DFT results

r2SCAN+rVV10 predicts that monoclinic CoSr₂I₆ (C2/m, #12) has a computed bandgap energy of 0.66 eV.
SCAN gives rhombohedral RbLaTl₂I₆ (R3, #146) a hole effective mass mh* harmonically averaged over directions of 1.153 m₀.
PBEsol predicts that orthorhombic LaZr₂Ga₂ (Fmmm, #69) has an electronic DOS in a window of about ±0.4 eV centered on the Fermi energy of 1.125 states/eV per atom and a maximum zone-centre phonon frequency ω_max of the modelled cell of 228.1 cm^-1.
MACE-MPA-0+D3(BJ) (machine-learned potential) gives TiSi2C3 (I-4m2) a bulk modulus B of 183 GPa.
SevenNet-l3i5 (machine-learned potential) predicts that monoclinic HfSnO₄ (C2/c, #15) has an average volume per atom of 11.7 Å³/atom.
r2SCAN-L predicts that monoclinic BaLaPd₂P₂ (C2/m, #12) has an electronic DOS in a window of about ±0.4 eV centered on the Fermi energy of 0.298 states/eV per atom.
r2SCAN gives NaCl-type SrO (under uniaxial strain of -0.5% in the [110] direction) a lowest zone-center optical phonon frequency (negative if imaginary) of 214.2 cm^-1.
BEEF-vdW predicts that trigonal Al₂B₂P₃As (P3m1, #156) has a ΔEf of -0.15 eV per atom.
r2SCAN gives monoclinic Ca₂InSbO₆ (C2/m, #12) (biaxial ε∥ = -0.8%, (100) plane) a total (electronic + ionic) dielectric constant of 28.2.
r2SCAN predicts that monoclinic Cs₂Mg₂Au₂Se₃S (Cm, #8) has a crystal density of 5.492 g/cm^3, a mean NN distance of 2.662 Å, a lattice parameter a of 14.51 Å, a b-axis lattice constant of 6.546 Å, a lattice constant c of 6.221 Å and a lattice parameter β (conventional cell) of 90.23 degrees.
r2SCAN+D3(BJ)-ATM predicts that KSnS3 (P-1) has a hole effective mass mh* harmonically averaged over directions of 1.593 m₀.
DSH gives tetragonal PbTiO₃ (under uniaxial strain of -3.6% in the [100] direction) a computed minimum direct band gap of 4.014 eV.
r2SCAN gives rhombohedral FrKBr₂ (R3̄m, #166) (fixed FrKCl₂ cell) a mean NN distance of 3.279 Å and a mean Br-site bond distance (CN = 6) of 3.367 Å.
PET-OMAD-S (machine-learned potential) predicts that tetragonal MgO (P4₂/mnm, #136) has a bulk modulus B of 108 GPa. Measurements on MgO (Fm-3m) find a bulk modulus of 162.2 GPa (298 K, isothermal).
PBEsol gives tetragonal CsSnCl₃ (I4/mcm, #140) a ΔEf of -1.51 eV per atom.
PBEsol predicts that MgZnSSe (Pmm2) (+2% biaxial strain in the (001) plane) has a strain-induced change in total energy of 3.088 meV atom⁻¹ and a ⟨σ∥⟩ (tension positive) of 1.184 GPa.